crystal & symmetry & case & functional & remark & result \\
\hline
SiO2 & P3121 & α-quartz structure, in uniaxial strain normal to (0001), lateral lattice held & DFT (r2SCAN) & - & true stress at 33% tensile strain 52.4 GPa; true stress at 36% tensile strain 56.5 GPa; true stress at 39% tensile strain 60.1 GPa; true stress at 40.5% tensile strain 61.7 GPa; true stress at 42% tensile strain 62.3 GPa; true stress at 42.8% tensile strain 62.6 GPa \\
cubic ruthenium metal & Fm$\bar{3}$m, #225 & under [100] uniaxial tensile stress & RPBE & past the first instability in r2SCAN & true stress at 22.5% tensile strain 44.0 GPa; true stress at 25% tensile strain 43.8 GPa; true stress at 27.5% tensile strain 43.4 GPa; true stress at 30% tensile strain 42.8 GPa \\
cubic indium(III) phosphide & F$\bar{4}$3m, #216 & uniaxial tension along [100] superimposed on a constant hydrostatic tensile stress of 2 GPa, other stress components relaxed, stress and strain relative to the hydrostatic state & DFT (PBEsol) & - & true stress at 15% tensile strain 9.91 GPa; true stress at 17.5% tensile strain 11.5 GPa; true stress at 20% tensile strain 13.0 GPa; true stress at 22.5% tensile strain 14.2 GPa; true stress at 25% tensile strain 15.3 GPa; true stress at 27.5% tensile strain 16.0 GPa \\
hexagonal gallium(III) nitride & P6$_3$mc, #186 & B4 phase, fixed isotropic pressure 8 GPa, tensile axis [0001], all other stresses relaxed, hydrostatic state as the reference for stress and strain & DFT (r2SCAN) & - & true stress at 15% tensile strain 44.4 GPa; true stress at 15.8% tensile strain 44.7 GPa; true stress at 17.5% tensile strain 43.8 GPa; true stress at 20% tensile strain 37.8 GPa \\